First-principles data

| compound | symmetry | theory | elastic shear modulus [GPa] | Young's modulus (Y) [GPa] |
|---|---|---|---|---|
| W2SeS3 | No. 64 | DFT (r2SCAN) | 30 | 73 |